DFT results

1. hexagonal Mo2CrN in P63/mmc: WC (remark: doubtful: the result may owe much to the strain of another method's geometry) net spin moment 0.51 μB per atom
2. cubic Mn3Pt in Pm-3n, uud spin arrangement: TM net spin moment 0.37 μB per atom
3. orthorhombic Gd2B3C2 in Cmmm, -0.75% [001] uniaxial strain: PBEsol+U net spin moment 2.05 μB per atom
4. orthorhombic Eu2Co3RuSi4 in C222, +2% [010] uniaxial strain: r²SCAN net spin moment 1.37 μB per atom
5. orthorhombic CaVO3 in Pnma, at 4 GPa: GGA-PBEsol net spin moment 0.05 μB per atom
6. cubic LiCu2F4 in Fd-3m, lattice parameters set to LiAg2F4 values: WC net spin moment 0.14 μB per atom
7. orthorhombic CoNi7B4 in Amm2: GGA-PBEsol net spin moment 0.05 μB per atom
8. monoclinic In2VF6 in C2/m: PBEsol+U net spin moment 0.11 μB per atom
9. UFe2Si2 in I4/mmm: optB88-vdW (remark: doubtful: the cell isn't fully relaxed) net spin moment 0.17 μB per atom
10. tetragonal Ca2NiN2 in I4/mmm: LDA+U net spin moment 0.00 μB per atom
11. trigonal MnBi2O6 in P-31m: GGA-PBEsol net spin moment 0.29 μB per atom
12. Cr4Zn2CAs in P-3m1: TM net spin moment 0.16 μB per atom
13. trigonal RuCo2NiAl2 in P3m1: HSE03 net spin moment 0.49 μB per atom
14. Fe2MnPd in Fm-3m: r²SCAN net spin moment 2.54 μB per atom
15. hematophanite (Pb4Fe3O8Cl), at 12 gigapascals: r²SCAN net spin moment 0.77 μB per atom
16. cubic MgMnRh2 in Fm-3m: GGA-PBEsol (remark: not the ground state) net spin moment 0.88 μB per atom
17. tetragonal Pr2Hf2O5S2 in I4/mmm: r²SCAN net spin moment 0.36 μB per atom
18. orthorhombic IrTl2AsO8 in Cmmm: r²SCAN net spin moment 0.15 μB per atom
19. trigonal PdCo2PtIn2 in P3m1: DFT-LDA (remark: doubtful: the cells may differ in a second way, such as a distortion that only some of them made, so their differences needn't come from the stated change) net spin moment 0.31 μB per atom
20. tetragonal TaFePt2 in I4/mmm, spin spiral with a rotation angle of 120°: GGA-PBEsol net spin moment 0.00 μB per atom
21. cubic MoFe4Au in F-43m: r²SCAN (remark: doubtful) net spin moment 1.36 μB per atom
22. trigonal MoRuIrO6 in P3m1: HSE net spin moment 0.20 μB per atom
23. monoclinic Mg2MnIBr5 in Cm, ferromagnetic configuration: PBEsol+SOC net spin moment 0.56 μB per atom
24. tetragonal VMoCo8 in P4/m: r²SCAN (remark: doubtful) net spin moment 1.18 μB per atom